First-principles data

MgLaCuZn [Imm2] was studied in GGA-PBEsol, where its average volume per atom equals 20 A^3/atom.